Simulation summary

amorphous GaF3, top Ga atom (originally bonded to 5 F) carrying 1 Me2amd (the surface has 1 F fewer; Me2amd = N,N'-dimethylacetamidinate), 1.39 nm² cell
functional: r²SCAN+rVV10
remark: one site of one small amorphous model
atomic charge of Ga from Bader analysis: 2.03 e
overall QTAIM (Bader) charge of the ligands: -0.40 e
outward relaxation of the Ga atom: 0.19 Å
length of the shortest bond between Ga and a surface atom: 1.88 Å
no. of Ga-surface bonds left: 4

GaN(0001) with three Cl for every four top Ga atoms, top Ga atom (originally bonded to 3 N and 2 Cl) carrying 2 CF3COO (the surface has 2 Cl fewer), 1.05 nm² cell
functional: r²SCAN+rVV10
remark: a state may be metastable; the polar slab has an unscreened field
atomic charge of Ga from Bader analysis: 1.85 e
overall QTAIM (Bader) charge of the ligands: -1.43 e
outward relaxation of the Ga atom: 3.18 Å
length of the shortest bond between Ga and a surface atom: 2.22 Å
no. of Ga-surface bonds left: 1